Simulation summary

Crystal	Space group	Case	Theory	Remark	Result	experimental value
orthorhombic BaTiO₃	-	-	MACE-MPA-0+D3(BJ) (machine-learned potential)	-	formation energy -3.32 eV per atom	BaTiO3 (P4mm): formation enthalpy = -1659.8 kJ/mol (298 K)
Cd1 Se2 Te2 Zn3	Pm	-	r2SCAN	-	shortest distance from Zn to its first shell of neighbours 2.467 Å; longest distance from Zn to its first shell of neighbours 2.662 Å	-
Al5P3AsSb	Cm	on the lattice of Ga5P3AsSb	PBEsol	doubtful: it relaxed to a cell whose proportions differ from the given one's by over 8%	density of states within about 0.2 eV of the Fermi level 0.050 states/eV per atom	-
Hf2 N4 Nb1 Ti1	Pmmm	(100) plane strained biaxially by -2%	PW91	-	density of states within about 0.2 eV of the Fermi level 0.374 states/eV per atom	-
O1 Sb2 Y4	I4/mmm	-	MACE-MPA-0 (machine-learned potential)	-	formation energy -1.49 eV per atom	-
Bi3 Ge1 Sb1 Te7	P3m1	at 2 gigapascals	GLLB-SC	-	hole mass (harmonic mean over directions) 0.051 m_e	-
Co3 Fe2 Mn1	Cmmm	-	PBE	-	volume 11.7 Å³ per atom	-
Ge1 Si1 W1	Cm	-	r2SCAN	-	density of states within about 0.2 eV of the Fermi level 0.108 states/eV per atom	-